orthorhombic VCr<sub>2</sub>AlB<sub>4</sub> [Pmmm, #47] / r2SCAN meta-GGA (remark: metallic, and in good metals electrons carry most of the heat) / bulk-to-shear modulus ratio: 1.03 / longitudinal speed of sound: 9.50 km/s / shear wave velocity: 6.17 km/s / mean sound velocity v<sub>m</sub>: 6.77 km/s / characteristic Debye temperature Θ: 975 K / minimum lattice thermal conductivity: 2.8 W m-1 K-1
6H-perovskite Ba₃DyRu₂O₉, 99Ru nuclear gamma resonance (NGR) spectrum / r2SCAN meta-GGA / Ru Mössbauer isomer shift with respect to ruthenium metal: -0.06 mm/s / quadrupole coupling eQV_zz at the Ru site: -0.74 mm/s / EFG V<sub>zz</sub> (Ru): -9.58 ×10²¹ V/m² / quadrupole asymmetry parameter for ruthenium: 0.00
tetragonal KNa<sub>2</sub>PS<sub>4</sub> [I-42m, #121] / r2SCAN+rVV10 / hole effective mass m<sub>h</sub>* in the (001) plane: 2.2 m_0 / hole effective mass along [001]: 1.6 m_0
monoclinic Sr<sub>2</sub>PbMnO<sub>6</sub> [P2<sub>1</sub>/c, #14] / HSE06 hybrid DFT / calculated E<sub>g</sub> (direct): 1.88 eV / calculated band-gap energy (incl. SOC): 1.64 eV
orthorhombic YNiCu<sub>2</sub>Ga [Imm2, #44] / r2SCAN meta-GGA / orbital-resolved DOS at E<sub>F</sub> for Y 4d (eV⁻¹ per Y atom): 0.72 / orbital-resolved DOS at E<sub>F</sub> for Ni 3d (eV⁻¹ per Ni atom): 0.58 / orbital-resolved DOS at E<sub>F</sub> for Cu 3d (eV⁻¹ per Cu atom): 0.12 / orbital-resolved DOS at E<sub>F</sub> for Ga 4s (eV⁻¹ per Ga atom): 0.076 / orbital-resolved DOS at E<sub>F</sub> for Ga 4p (eV⁻¹ per Ga atom): 0.58
monoclinic HfZrNi [Cm, #8] / r2SCAN meta-GGA / DOS(E<sub>F</sub>): 0.91 per eV per atom
Pt2In14Ga3O8F15 [R-3] / r2SCAN meta-GGA / Ga 4s electron count per atom (filled states): 0.5 / DOS-weighted average of E − E<sub>VBM</sub> over occupied Ga 4s states: -6.74 eV / Ga 4p electron count per atom (filled states): 0.7 / DOS-weighted average of E − E<sub>VBM</sub> over occupied Ga 4p states: -4.65 eV / O 2p electron count per atom (filled states): 4.9 / DOS-weighted average of E − E<sub>VBM</sub> over occupied O 2p states: -3.37 eV
orthorhombic ScZr<sub>5</sub>Al<sub>6</sub> [Immm, #71] / r2SCAN meta-GGA / absorptive part of the interband relative permittivity at 0.5 eV: 67 / absorptive part of the interband relative permittivity at 0.75 eV: 39 / absorptive part of the interband relative permittivity at 1 eV: 23 / absorptive part of the interband relative permittivity at 1.25 eV: 18 / absorptive part of the interband relative permittivity at 1.5 eV: 18 / absorptive part of the interband relative permittivity at 2 eV: 17
tetragonal Nd<sub>4</sub>Ni<sub>3</sub>O<sub>8</sub> [I4/mmm, #139] / HSE06 hybrid DFT (remark: 4f moments left out) / magnitude of the largest Ni magnetic moment within atomic spheres: 1.43 μB
K2BaUSe4 [P2/m] / r2SCAN+rVV10 shifted to the HSE06 gap / calculated absorption onset relative to the band gap: 0.36 eV / direct optical absorption onset E<sub>onset</sub> at 10 μm⁻¹: 3.40 eV / direct absorption coefficient at 589 nm: 0.00 per μm / photovoltaic efficiency limit of a 0.5 μm film from direct optical transitions: 7.4 %
monoclinic CuSn<sub>2</sub>Sb<sub>3</sub> [Cc, #9] / r2SCAN+rVV10 / formation enthalpy: 0.03 eV/atom
monoclinic Tl<sub>3</sub>Pu<sub>2</sub>VSe<sub>6</sub> [C2/m, #12] / r2SCAN+rVV10 / orbital-resolved DOS at E<sub>F</sub> for Tl 6s (eV⁻¹ per Tl atom): 0.005 / orbital-resolved DOS at E<sub>F</sub> for Tl 6p (eV⁻¹ per Tl atom): 0.016 / orbital-resolved DOS at E<sub>F</sub> for Pu 6d (eV⁻¹ per Pu atom): 0.042 / orbital-resolved DOS at E<sub>F</sub> for Pu 5f (eV⁻¹ per Pu atom): 1.19 / orbital-resolved DOS at E<sub>F</sub> for V 3d (eV⁻¹ per V atom): 0.44 / orbital-resolved DOS at E<sub>F</sub> for Se 4p (eV⁻¹ per Se atom): 0.049